RPBE predicts that In31IrSb32 (Cm) (remark: relaxed again to a volume 9% larger than its try's) has an adsorption energy of C by RPBE of 2.78 eV.
QSGW predicts that ordered AlSb0.5As0.5 (R3m) has a calculated band gap of 1.7 eV.
r2SCAN gives Hf2Sc5B13 (Pm) a formation energy of -0.8 eV/atom.
r2SCAN+rVV10 predicts that Sr3K2O4 (R-3m) has a density of 4.03 g/cm³, an energy above competing phases of 67 meV/atom and a cohesive energy of 4.49 eV/atom.